compound	system	theory	remark	infrared band strength per cell, summed over the two in-plane axes [km/mol]
SiO2(101) (α-cristobalite, 4.9 single silanols/nm²)	band of the Si-O stretch of OH bonded to Si (the lower in wavenumber of 2 such; one mode per cell) at the reacting site after the step O-SiMe3* + SiH(NMe2)3 → O-SiH(NMe2)2* + SiMe3(NMe2) (earlier: SiMe3(NMe2) binds at O-H and loses NMe2 as HNMe2), 1.6 nm² cell	DFT-PBEsol	not checked against measurements; the product may have lower forms; rough, from few k-points	170